[optB88-vdW//rev-vdW-DF2] *BCl3 → *BCl2 + *Cl over Ru(0001) (remark: the same calculation in rev-vdW-DF2 missed its lab check): forward activation barrier from the adsorbed reactant = 0.03 eV, apparent activation energy relative to the gas-phase reactant = -1.52 eV
[optB88-vdW//rev-vdW-DF2] cleavage of fluorine from surface-bound AlH(CH3)2F, with AlH(CH3)2 and F both staying adsorbed, on Al3Ta(110) terminated by aluminum (remark: the same calculation in rev-vdW-DF2 missed its lab check): forward activation barrier from the adsorbed reactant = 0.68 eV
[RPBE//rev-vdW-DF2] *Mo(CO)6 → *Mo(CO)5 + *CO on Mo(110) (CO precoverage 9.1 nm⁻²), 1.75 nm² surface supercell (remark: the reactant is unbound in this method, so this means little): forward activation barrier from the adsorbed reactant = 0.45 eV
[optB88-vdW//rev-vdW-DF2] TiSi2(111) surface reaction SiH2Cl2* → SiHCl2* + H* (C54 structure, Si-terminated slab, 10.3 at./nm² of preadsorbed Cl), 1.36 nm² surface supercell (remark: the same calculation in rev-vdW-DF2 missed its lab check on clean surfaces' barriers; the surface itself rearranges; the layer rearranges into a lower form than its reference; an adsorbed state may be short-lived; the layer has a lower arrangement that the search missed; counts from the reactant's rearranged layer; the top may be too high, as its layer is in a higher form than the reactant's; may include a further rebuilding of the surface): forward activation barrier from the adsorbed reactant = 1.57 eV
[RPBE//rev-vdW-DF2] elementary step Si2H6_ads → 2 SiH3_ads at the Si-terminated tetragonal WSi2(112) surface (remark: the reactant is unbound in this method, so this means little): forward activation barrier from the adsorbed reactant = 0.73 eV
[RPBE//rev-vdW-DF2] the reaction CH2CCCHCHCHCO* → CH2CCCHCHCH* + CO* on Rh(211): forward activation barrier from the adsorbed reactant = 0.61 eV
[r²SCAN+rVV10//rev-vdW-DF2] *NH2NH → *NH2N + *H over Ni(111) (remark: the same calculation in rev-vdW-DF2 missed its lab check): forward activation barrier from the adsorbed reactant = 1.34 eV
[RPBE//rev-vdW-DF2] CH2N* → CH2* + N* on Ni/Si-terminated NiSi(111): forward activation barrier from the adsorbed reactant = 1.61 eV
[RPBE//rev-vdW-DF2] *IrH(CO)2 → *Ir(CO)2 + *H over Ir(111): forward activation barrier from the adsorbed reactant = 0.31 eV
[r²SCAN+rVV10//rev-vdW-DF2] elementary step Pt(PF3)3* → Pt(PF3)2* + PF3* on Si-terminated PtSi(011) (b < a < c setting) (remark: the same calculation in rev-vdW-DF2 missed its lab check): forward activation barrier from the adsorbed reactant = 0.48 eV
[rev-vdW-DF2] decomposition of adsorbed Rh(C2H5)F2 to adsorbed RhF2 and adsorbed C2H5 on Al/Rh-terminated RhAl(110) (remark: this method missed its lab check): forward activation barrier from the adsorbed reactant = 1.11 eV
[r²SCAN+rVV10//rev-vdW-DF2] reaction Al(CH3)3* → Al(CH3)2* + CH3* on Al/Ni-terminated NiAl(110) precovered with 1.8 (Cp) per nm², 1.64 nm² surface supercell (remark: the same calculation in rev-vdW-DF2 missed its lab check on clean surfaces' barriers; the top lies below the separated reactants or products): forward activation barrier from the adsorbed reactant = -0.02 eV, apparent activation energy relative to the gas-phase reactant = -0.85 eV
[r²SCAN+rVV10//rev-vdW-DF2] cleavage of hydrogen from surface-bound CH2CHCH2, with CH2CHCH and H both staying adsorbed, on CoSi2(111) terminated by silicon (remark: the same calculation in rev-vdW-DF2 missed its lab check; the barrier may be too low, as DFT didn't follow the whole path): forward activation barrier from the adsorbed reactant = 1.02 eV
[rev-vdW-DF2] transfer of one hydrogen atom from adsorbed AlH(N(CH3)3) to the Al/Co-terminated CoAl(110) surface (leaving adsorbed Al(N(CH3)3)) (remark: this method missed its lab check): forward activation barrier from the adsorbed reactant = 0.03 eV
[RPBE//rev-vdW-DF2] the reaction cyclo[C(CH3)(SiCl2)CHCHCHCH]* → (MeCp)* + SiCl2* on Si-terminated ZrSi2(021) (axes c < a < b): forward activation barrier from the adsorbed reactant = 0.60 eV
[r²SCAN+rVV10//rev-vdW-DF2] dissociation of adsorbed Ta(NH3)Br3 to adsorbed TaBr3 and NH3 on N-terminated ε-TaN(10-11) (remark: the same calculation in rev-vdW-DF2 missed its lab check): forward activation barrier from the adsorbed reactant = 0.97 eV